First-principles data

V3Ni2Rh3 (Immm, #71)
functional: r²SCAN
cell volume per atom: 13 Å3/atom

SrSiTeO6 (P-31c)
functional: r²SCAN
E_hull: 8 meV/atom
atomization energy per atom: 5.17 eV/atom
theoretical density: 4.88 g cm⁻³
E_form (SOC): -2.299 eV/atom

InZrS2 (P3m1, #156)
functional: r²SCAN+rVV10
average Bader charge of In: 0.38 e
average Bader charge of Zr: 2.04 e
average Bader charge of S: -1.21 e

Pd8Sn2Ge (Immm, #71)
functional: r²SCAN
shortest Pd–Ge bond length: 2.42 Å
shortest Pd–Sn bond length: 2.72 Å
nearest-neighbour Pd–Pd distance: 2.77 Å